Calculated properties

[PBEsol+DMFT] RuFeAl2 in Fm-3m: calculated band gap = 0.00 eV